| Formula | Symmetry | System | Functional | Remark | Result |
|---|---|---|---|---|---|
| W (wolfram) | Im-3m, no. 229 | ordered alloy with Cu substituting for 1 of 16 W atoms, neutral W15Cu supercell, space group Pm-3m | r2SCAN | - | mean lattice parameter ⟨a⟩ (host-cell basis) 3.155 angstrom |
| Cu at the Σ3 (112)[1-10] symmetric tilt grain boundary in bcc Ta | - | one solute atom per 0.80 nm² | PBEsol | the same calculation in r2SCAN missed its lab check | solute segregation energy to the lowest-energy site from a substitutional site in bulk Ta (negative if bound) -0.06 eV |
| Si–N bond cleavage in Si(CH2SiH3)(OH)2-NHSiH3 (a cluster model of SiCN) by H3PO4 together with H3O⁺ in aqueous solution | - | associative route in 1 M pre-associated etchant with 3 extra explicit solvent waters | ωB97M-V/SMD//B3LYP-D4 | this method missed its lab check | E_el(reactant complex) − E_el(separated reactants) -67.8 kJ/mol; electronic energy of the Si–O bond-forming first transition state with respect to the separated reactants -49.8 kJ/mol; ΔE_elec of the intermediate (adduct) vs. separated reactants -86.6 kJ/mol; electronic energy ΔE of the second TS (rupture of the Si–N bond) measured from the separated reactants -72.1 kJ/mol; electronic energy ΔE of the product complex referenced to the free reactants -128.0 kJ/mol |
| otherwise Cl-terminated Ge(001)-(2×1) | - | reaction I* + H* → HI(g) (recombinative desorption) at the two atoms of one dimer (Ge-I and Ge-H), 2.56 nm² slab cell | HSE06-D3(BJ)//r2SCAN+rVV10 | not checked against measurements | energy of reaction to the separated products 2.36 eV |